First-principles data

[r2SCAN] fluorite-type PtSn₂(311) (space group Fm3̄m, cubic), t_film = 3.9 Å: work function = 4.30 eV
[PBEsol] InGa2AsSb2 (space group Cm), (010) surface, 6.5 Å film: ionization energy = 4.71 eV
[HSEsol+SOC] Hf₂S₃Se₃Zr (space group P31m, trigonal), ultrathin sheet, 2 monolayers (remark: doubtful): electron affinity = 5.05 eV
[r2SCAN+rVV10] Al₃FeSi₂ (space group I4cm, tetragonal), neutral aluminum vacancy (9-fold site), 24-atom supercell, elemental reference states: formation energy = 1.27 eV
[PET-OMAD-S (machine-learned potential)] Pt3Si (space group Pnma), (001) surface, 8.3 Å film: surface energy = 1.91 J/m2
[r2SCAN] rock-salt MgSe, silicon incorporated on the selenium sublattice, 1 out of 27: lattice constant a = 5.479 Å, mean distance from the doped site to its 6 nearest neighbours = 2.769 Å, change in volume per atom = 0.343 %
[HSE06] AlLa₂O₆Y (space group P2₁/c, monoclinic): theoretical band gap = 6.22 eV
[LDA] Al₆BaPt (space group P4/mmm, tetragonal), neutral aluminum vacancy (5-fold site), supercell of 32 atoms: density of states within about 0.4 eV of the Fermi level = 0.356 states/eV per atom